First-principles data

With rev-vdW-DF2, we obtain for SiCl4* dissociation into SiCl3* and Cl* on the Si-terminated C49-TiSi2(021) surface (a < c < b) (remark: DFT didn't follow the whole path) a Cl-Si distance in the transition state (breaking bond) of 2.14 Å, a magnitude of the transition state's imaginary frequency (rigid slab) of 99 cm-1, a net Bader charge on the adsorbate in the transition state of -0.28 e and a zero-point correction to the forward barrier of -0.02 eV.

With rev-vdW-DF2, we obtain for the reaction SiClI2* → SiI2* + Cl* on Si-terminated ZrSi2(021) (axes c < a < b) (remark: the saddle has no imaginary mode on a rigid slab; the surface itself rearranges; the saddle is mainly another motion than the bond's breaking) a Cl-Si distance in the transition state (breaking bond) of 2.37 Å, a net Bader charge on the adsorbate in the transition state of -0.69 e and a zero-point correction to the forward barrier of -0.02 eV.

Calculations on cyclo[CH(SiCl)CHCHCHCH](ads) → cyclo[CH(Si)CHCHCHCH](ads) + Cl(ads) over Si-terminated NiSi2 (111) with rev-vdW-DF2 yield a Cl-Si distance in the transition state (breaking bond) of 2.63 Å, a magnitude of the transition state's imaginary frequency (rigid slab) of 162 cm-1, a net Bader charge on the adsorbate in the transition state of -1.25 e and a zero-point correction to the forward barrier of -0.03 eV.

With rev-vdW-DF2, we obtain for the dissociation of SiCl2* into SiCl* and Cl* on the Si-terminated TiSi(210) surface (lattice parameters b < c < a) a Cl-Si distance in the transition state (breaking bond) of 2.88 Å, a magnitude of the transition state's imaginary frequency (rigid slab) of 88 cm-1, a net Bader charge on the adsorbate in the transition state of -0.83 e and a zero-point correction to the forward barrier of -0.02 eV.

With rev-vdW-DF2, we obtain for the reaction cyclo[CH(SiCl)CHCHCHCH]* → cyclo[CH(Si)CHCHCHCH]* + Cl* on Si-terminated hexagonal MoSi2(10-11) a Cl-Si distance in the transition state (breaking bond) of 2.77 Å, a magnitude of the transition state's imaginary frequency (rigid slab) of 85 cm-1, a net Bader charge on the adsorbate in the transition state of -1.58 e and a zero-point correction to the forward barrier of -0.02 eV.

Calculations on SiCl3* → SiCl2* + Cl* on Mo(110) with rev-vdW-DF2 (remark: the saddle is mainly another motion than the bond's breaking) yield a Cl-Si distance in the transition state (breaking bond) of 2.28 Å, a magnitude of the transition state's imaginary frequency (rigid slab) of 21 cm-1, a net Bader charge on the adsorbate in the transition state of -0.67 e and a zero-point correction to the forward barrier of -0.01 eV.

With rev-vdW-DF2, we obtain for SiCl4(ads) → SiCl3(ads) + Cl(ads) on Si-terminated tetragonal WSi2(112) (remark: the saddle is mainly another motion than the bond's breaking) a Cl-Si distance in the transition state (breaking bond) of 2.20 Å, a magnitude of the transition state's imaginary frequency (rigid slab) of 29 cm-1, a net Bader charge on the adsorbate in the transition state of -0.50 e and a zero-point correction to the forward barrier of -0.03 eV.

Calculations on the surface reaction SiHCl3(ads) → SiHCl2(ads) + Cl(ads) on ScSi(010) with mixed Sc/Si termination (c < a < b) with rev-vdW-DF2 (remark: it probably has a faster way to split; an earlier saddle may be higher; a reactant or product has no intact minimum) yield a Cl-Si distance in the transition state (breaking bond) of 3.38 Å, a magnitude of the transition state's imaginary frequency (rigid slab) of 36 cm-1 and a net Bader charge on the adsorbate in the transition state of -1.52 e.

With rev-vdW-DF2, we obtain for dissociation of cyclo[CH(SiCl3)CHCHCHCH]* into cyclo[CH(SiCl2)CHCHCHCH]* and Cl* on the Ru/Si-terminated (110) slab of CsCl-type RuSi (remark: DFT didn't follow the whole path) a Cl-Si distance in the transition state (breaking bond) of 2.23 Å, a magnitude of the transition state's imaginary frequency (rigid slab) of 115 cm-1, a net Bader charge on the adsorbate in the transition state of -0.36 e and a zero-point correction to the forward barrier of -0.10 eV.

With rev-vdW-DF2, we obtain for the surface reaction cyclo[CH(SiCl)CHCHCHCH](ads) → cyclo[CH(Si)CHCHCHCH](ads) + Cl(ads) on CoSi2(110) with mixed Co/Si termination a Cl-Si distance in the transition state (breaking bond) of 2.77 Å, a magnitude of the transition state's imaginary frequency (rigid slab) of 68 cm-1, a net Bader charge on the adsorbate in the transition state of -0.29 e and a zero-point correction to the forward barrier of -0.04 eV.

With rev-vdW-DF2, we obtain for SiBrCl(a) → SiBr(a) + Cl(a) on the Si-terminated (10-12) face of TaSi2 (remark: the saddle is mainly another motion than the bond's breaking) a Cl-Si distance in the transition state (breaking bond) of 2.16 Å, a magnitude of the transition state's imaginary frequency (rigid slab) of 29 cm-1, a net Bader charge on the adsorbate in the transition state of -0.30 e and a zero-point correction to the forward barrier of -0.01 eV.

With rev-vdW-DF2, we obtain for SiClI2(a) → SiI2(a) + Cl(a) on the Si-terminated (10-12) face of NbSi2 a Cl-Si distance in the transition state (breaking bond) of 2.73 Å, a magnitude of the transition state's imaginary frequency (rigid slab) of 104 cm-1, a net Bader charge on the adsorbate in the transition state of -0.75 e and a zero-point correction to the forward barrier of -0.02 eV.

With rev-vdW-DF2, we obtain for the reaction SiH2Cl2* → SiH2Cl* + Cl* on Si/Ti-terminated Ti5Si3(0001) (remark: the program warned about an electronic state; the barrier may be too low, as DFT didn't follow the whole path; it probably has a faster way to split) a Cl-Si distance in the transition state (breaking bond) of 2.74 Å, a magnitude of the transition state's imaginary frequency (rigid slab) of 49 cm-1, a net Bader charge on the adsorbate in the transition state of -1.20 e and a zero-point correction to the forward barrier of -0.02 eV.